Formula  Case  Method  Remark  Principal ²⁷Al hyperfine value (smallest in size) [MHz]  Principal ²⁷Al hyperfine value (middle in size) [MHz]  Principal ²⁷Al hyperfine value (largest in size) [MHz]
AlN  Hf$_\text{Al}$ center, charge 0, spin 1/2, about Cs symmetry, nucleus: Al with 4 N at 1.87 to 1.90 Å, 5.27 Å from the atom with the most spin  HSE06  the isotropic part lacks core polarization  16.2  16.6  19.2